Relaxed structures from a DFT study of the aqueous cleavage of the Si-O bond of Si(OH)-O at a corner of the cage Si4O6, whose other corners bear H (a cluster model of SiO2) by HF; 3 further explicit waters

They can include metastable forms and fragments. Learned potentials proposed many of the starting structures.

The reactants' complex (1 F, 11 H, 10 O and 4 Si atoms, singlet), relaxed in B3LYP-D4 in a continuum of water:
26
pbc="F F F"
O -1.669 0.277 1.859
Si -1.127 -0.678 0.711
O -2.11 -1.98 0.454
Si -1.689 -3.075 -0.718
O -0.146 -3.546 -0.329
Si 1.009 -2.368 -0.142
O 0.979 -1.514 -1.567
Si -0.47 -0.881 -2.065
O -1.514 -2.168 -2.098
O -0.99 0.045 -0.786
O 0.374 -1.328 0.979
F 2.252 1.476 2.243
O 2.303 1.696 -0.17
O -0.368 2.487 2.223
O -0.166 2.753 -0.553
H -1.187 1.152 2.058
H -2.626 -4.179 -0.855
H 2.324 -2.884 0.203
H -0.393 -0.147 -3.32
H -0.661 1.952 -0.812
H 2.322 0.842 -0.631
H 2.294 1.531 1.229
H -0.327 2.793 1.289
H 0.546 2.193 2.412
H -0.393 3.438 -1.201
H 1.434 2.113 -0.411
